Calculated properties

Q: What does r2SCAN meta-GGA give for ThTcAl [Pnma, no. 62]?
A: The interband ε2 (0.5 eV) is 57, the interband ε2 (0.75 eV) is 59, the interband ε2 (1 eV) is 42, the interband ε2 (1.25 eV) is 28, the interband ε2 (1.5 eV) is 23 and the interband ε2 (2 eV) is 27.

Q: What does HSE06 hybrid DFT give for RbFe<sub>2</sub>Cl<sub>8</sub> [C2/m, no. 12]?
A: The sizes of the largest moments within atomic spheres (Fe) is 3.86 μB and the sizes of the largest moments within atomic spheres (Cl) is 0.15 μB.

Q: What does r2SCAN meta-GGA give for Zr<sub>4</sub>C<sub>3</sub>N [R-3m, no. 166]?
A: The shear modulus is 181 GPa, the Young's modulus is 432 GPa, the Poisson ratio is 0.20, the density is 6.70 g/cm³, the hydrostatic bulk modulus is 237 GPa and the universal anisotropy index is 0.00.

Q: What does r2SCAN meta-GGA give for ordered LaIn<sub>0.5</sub>Ga<sub>0.5</sub> [Fm-3m, no. 225]?
A: The states at the Fermi level per eV per atom of its element (La 5d) is 0.55, the states at the Fermi level per eV per atom of its element (La 4f) is 0.057, the states at the Fermi level per eV per atom of its element (In 5s) is 0.031, the states at the Fermi level per eV per atom of its element (In 5p) is 0.21, the states at the Fermi level per eV per atom of its element (Ga 4s) is 0.035 and the states at the Fermi level per eV per atom of its element (Ga 4p) is 0.20.

Q: What does r2SCAN meta-GGA give for Gd<sub>3</sub>Ni<sub>13</sub>B<sub>2</sub> [P6/mmm, no. 191]?
A: The electrons per atom (filled shells, Gd 5d) is 2.4, the band centre from the Fermi level (filled shells, Gd 5d) is -2.99 eV, the electrons per atom (filled shells, Gd 4f) is 7.1, the band centre from the Fermi level (filled shells, Gd 4f) is -4.77 eV, the electrons per atom (filled shells, Ni 3d) is 8.8 and the band centre from the Fermi level (filled shells, Ni 3d) is -2.08 eV.

Q: What does r2SCAN meta-GGA give for Y<sub>2</sub>NiAu<sub>3</sub>Al<sub>4</sub> [P-4m2, no. 115]?
A: The nearest neighbours (Au–Al) is 2.47 Å, the nearest neighbours (Ni–Al) is 2.47 Å and the nearest neighbours (Y–Au) is 3.23 Å.

Task: estimate the r2SCAN meta-GGA result for CuV<sub>2</sub>O<sub>6</sub> [C2/c, no. 15].
Answer: hole mass (at 2° from c) 21 m_e, hole mass (at 2° from the normal to the bc plane) 27 m_e and hole mass (along b) 33 m_e

Task: estimate the r²SCAN shifted to the HSE06 gap result for Bi5Os2O12 [C2/m].
Answer: refractive index at 589 nm (at 20° from b) 1.95, refractive index at 589 nm (at 33° from a) 2.18 and refractive index at 589 nm (at 49° from c) 2.78

Q: What does r2SCAN meta-GGA give for LaYIn<sub>6</sub> [P-6m2, no. 187]?
A: The states at the Fermi level per eV per atom of its element (La 5d) is 0.44, the states at the Fermi level per eV per atom of its element (La 4f) is 0.11, the states at the Fermi level per eV per atom of its element (Y 4d) is 0.52, the states at the Fermi level per eV per atom of its element (In 5s) is 0.052 and the states at the Fermi level per eV per atom of its element (In 5p) is 0.23.

Q: What does r2SCAN meta-GGA give for ZrTa<sub>14</sub>W [Cmmm, no. 65]?
A: The plasma frequency is 6.44 eV, the rms Fermi velocity is 4.79 ×10⁵ m/s, the resistivity times mean free path is 6.14 ×10⁻¹⁶ Ω m², the lowest plasma frequency is 5.67 eV, the highest plasma frequency is 7.41 eV and the resistivity times mean free path along best axis is 4.73 ×10⁻¹⁶ Ω m².

Q: What does r2SCAN meta-GGA give for AgSeS [R3m, no. 160]?
A: The states at the Fermi level per eV per atom of its element (Ag 4d) is 0.20, the states at the Fermi level per eV per atom of its element (Se 4p) is 0.65 and the states at the Fermi level per eV per atom of its element (S 3p) is 0.48.

Task: estimate the r²SCAN+U result for LiAc<sub>3</sub>Co<sub>2</sub>O<sub>9</sub> [P-3m1, no. 164].
Answer: volume 11.7 Å³ per atom

Q: What does GW (G0W0 from r²SCAN) give for Ca<sub>4</sub>N<sub>2</sub>S [Cmcm, no. 63]?
A: The calculated band gap is 2.10 eV.

Q: What does r²SCAN+rVV10 give for MgMnSe<sub>2</sub> [R3m, no. 160]?
A: The largest spin moment within a sphere is 4.27 μB.

Q: What does r²SCAN+rVV10 shifted to the HSE06 gap give for C<sub>6</sub>H<sub>8</sub>FNO<sub>2</sub> [P4<sub>1</sub>, no. 76]?
A: The refractive index at long wavelengths is 1.60, the electronic permittivity is 2.57, the refractive index at 589 nm is 1.62, the birefringence at long wavelengths is 0.024, the birefringence at 589 nm is 0.025 and the Abbe number is 74.

Task: estimate the r2SCAN meta-GGA result for CaCuSi [P-6m2].
Answer: formation energy -0.42 eV per atom

Task: estimate the r2SCAN meta-GGA result for Sr3Ga2N4 [C2/c].
Answer: elastic constant (C44) 66.9 GPa, elastic constant (C55) 57.6 GPa, elastic constant (C66) 61.2 GPa, elastic constant (C15) -20.3 GPa, elastic constant (C25) 12.7 GPa and elastic constant (C35) 16.0 GPa

Q: What does r2SCAN meta-GGA give for the 121Sb Mössbauer spectrum of La<sub>2</sub>Pt<sub>4</sub>Sn<sub>3</sub>Sb [P-4m2, no. 115]?
A: The isomer shift against InSb (Sb) is 0.85 mm/s, the quadrupole coupling (Sb) is 5.17 mm/s, the field gradient Vzz (Sb) is -11.8 ×10²¹ V/m² and the field gradient's asymmetry (Sb) is 0.00.

Q: What does r2SCAN meta-GGA give for Sr2Au6Al3 [R-3c]?
A: The nearest neighbours (Au–Al) is 2.60 Å and the nearest neighbours (Sr–Au) is 3.26 Å.

Q: What does r²SCAN shifted to the HSE06 gap give for LiSbF<sub>4</sub> [P2<sub>1</sub>3, no. 198]?
A: The onset of direct absorption at 10 per μm is 6.78 eV, the direct absorption at 589 nm is 0.00 per μm and the efficiency of an ideal solar cell 0.5 μm thick by direct absorption is 0.0 %.

Task: estimate the r2SCAN meta-GGA result for SmRhIn [P-62m, no. 189].
Answer: interband ε2 (0.5 eV) 102, interband ε2 (0.75 eV) 61, interband ε2 (1 eV) 32, interband ε2 (1.25 eV) 27, interband ε2 (1.5 eV) 17 and interband ε2 (2 eV) 16

Q: What does r2SCAN meta-GGA give for Cs2KMgF6 [Fm-3m]?
A: The energy above hull is 50 meV/atom, the cohesive energy is 3.84 eV/atom and the density is 3.94 g/cm³.

Q: What does r²SCAN+U give for CaMnF5 [C2/c]?
A: The field gradient Vzz (Ca) is 1.08 ×10²¹ V/m², the field gradient's asymmetry (Ca) is 0.88, the quadrupole coupling size (Ca) is 1.06 MHz, the highest NQR line (Ca) is 0.209 MHz, the field gradient Vzz (Mn) is -6.85 ×10²¹ V/m² and the field gradient's asymmetry (Mn) is 0.72.

Q: What does r2SCAN meta-GGA give for Sr<sub>2</sub>CuZn<sub>3</sub> [Fmmm, no. 69]?
A: The interband ε2 (3 eV) is 4.2 and the interband ε2 (5 eV) is 2.7.

Q: What does r²SCAN+rVV10 give for Y<sub>6</sub>NiBr<sub>10</sub> [P-1, no. 2]?
A: The electrons per atom (filled shells, Y 4d) is 1.9, the band centre from the valence band top (filled shells, Y 4d) is -2.85 eV, the electrons per atom (filled shells, Ni 3d) is 8.6, the band centre from the valence band top (filled shells, Ni 3d) is -2.41 eV, the electrons per atom (filled shells, Br 4p) is 5.4 and the band centre from the valence band top (filled shells, Br 4p) is -4.99 eV.

Q: What does r²SCAN + SOC give for Cu<sub>4</sub>CrSe<sub>4</sub> [I-42m, no. 121]?
A: The magnetic anisotropy constant is -0.065 MJ/m³, the magnetic anisotropy energy is -0.071 meV per magnetic atom and the spin magnetisation is 0.13 T.

Q: What does r²SCAN+U give for CaMg<sub>14</sub>CrO<sub>16</sub> [Pmmm, no. 47]?
A: The calculated band gap is 0.77 eV.

Task: estimate the r2SCAN meta-GGA result for Sc<sub>2</sub>ZrZnC [P4/mmm, no. 123].
Answer: interband ε2 (0.5 eV) 22, interband ε2 (0.75 eV) 19, interband ε2 (1 eV) 18, interband ε2 (1.25 eV) 15, interband ε2 (1.5 eV) 16 and interband ε2 (2 eV) 12

Task: estimate the HSE06 hybrid DFT result for K<sub>2</sub>EuBr<sub>4</sub> [Pbam, no. 55].
Answer: calculated band gap 3.23 eV

Task: estimate the r2SCAN meta-GGA result for Gd<sub>2</sub>Fe<sub>3</sub>Si<sub>5</sub> [P4/mnc, no. 128].
Answer: mean Bader charge (Gd) 1.46 e, mean Bader charge (Fe) -0.36 e and mean Bader charge (Si) -0.36 e

Q: What does r²SCAN+rVV10 give for C<sub>14</sub>H<sub>16</sub>CoN<sub>6</sub>O<sub>4</sub>S<sub>2</sub> [P-1, no. 2]?
A: The formation energy is -0.27 eV per atom.

Task: estimate the r²SCAN+rVV10 shifted to the HSE06 gap result for Cs2ReI2Cl4 [I4/mmm].
Answer: onset of direct absorption at 1 per μm 2.92 eV, calculated onset above band gap 0.11 eV, onset of direct absorption at 10 per μm 2.96 eV, direct absorption at 589 nm 0.00 per μm and efficiency of an ideal solar cell 0.5 μm thick by direct absorption 4.9 %